formula; system; functional; remark; core-level Cu 2p3/2 binding energy (from the Fermi level, calibrated to one measured line) [eV]; core-level Cu 2p3/2 binding-energy shift (relative to the substrate's own line) [eV]
bare Cu(100) slab; "surface Cu atom (bonded to 8 Cu, and to O of the adsorbate; level with the adsorbate-free surface's top heavy atom; one of 4 alike) beside the adsorbed product of the step H2O → OH* + H* (H2O dissociates at a bond to H), coverage 0.99 per nm²"; RPBE ΔSCF on r2SCAN+rVV10 geometries; the product may have lower forms; 932.38; -0.43